With r2SCAN-L, we obtain for TiHf2B6 [P6/mmm] (on the lattice of ScHf2B6) a DOS within ~0.2 eV of E_F of 0.121 states/eV per atom.